1. reaction of adsorbed MoOF₄ with adsorbed AlH₂ to form adsorbed MoOF₃ and AlH₂F on Mo(110): harmonic transition-state theory on optB88-vdW//rev-vdW-DF2 (remark: the same calculation in rev-vdW-DF2 missed its lab check on barriers) log₁₀(k1/s⁻¹), forward step, per site with θ = 1 for each adsorbed reactant, T = 200 °C 9.5, log₁₀(k1/s⁻¹), forward step, per site with θ = 1 for each adsorbed reactant, T = 300 °C 10.0, log₁₀(k1/s⁻¹), forward step, per site with θ = 1 for each adsorbed reactant, T = 400 °C 10.3, log10 of the backward rate constant in site⁻¹ s⁻¹ at 300 °C and unit coverages -2.3
2. HF(ads) → F(ads) + H(ads) over Ru(0001) at 3.9 nm⁻² CO precoverage, 1.02 nm² cell: harmonic transition-state theory on RPBE//rev-vdW-DF2 (remark: the reactant is unbound in this method, so this means little) base-10 logarithm of the forward reaction rate constant in s⁻¹ at 200 °C 9.8, base-10 logarithm of the forward reaction rate constant in s⁻¹ at 300 °C 10.4, base-10 logarithm of the forward reaction rate constant in s⁻¹ at 400 °C 10.8